Calculated properties

SevenNet-0 (machine-learned potential) gives K2ScInO4 (space group P-3m1) (1 + 1 superlattice) a V/N of 14.6 Å³ per atom.

PET-OMat-S (machine-learned potential) predicts that tetragonal AlMgYLa (space group P4mm) has a V/N of 27.3 Å³ per atom.